DFT results

[DFT-r2SCAN] rhombohedral Sc3Rh4Cu in #166: formation energy = -0.84 eV/atom